GeSi11 (P1) was studied in HSE06@PBE, where its computed electronic band gap equals 1.15 eV. Within HSE06@PBE, Ga$_3$AlSbPAs$_2$ (#6) is found to have a computed electronic band gap of 1.07 eV. YNiC2 (Amm2) was studied in DFT-LDA, where its computed electronic band gap equals 0.00 eV. Nb$_2$W (#69) was studied in DFT (PBE), where its computed electronic band gap equals 0.00 eV.